crystal	symmetry	system	method	result
Ti₄Al₃	P6/mmm, #191	+1% strain applied along the [112̄0] axis	r²SCAN	volume per atom 16 Å³ per atom
Ag₈In₂SnPbSb₄	Cmmm, #65	-	HSE06	volume per atom 24 Å³ per atom
BeCuGaSe₃	Cc, #9	(001)-plane biaxial strain: -0.5%	PBEsol	effective mass of electrons 0.12 m0
GaAlN2	Pca21	-	GLLB-SC	computed smallest direct gap 4.751 eV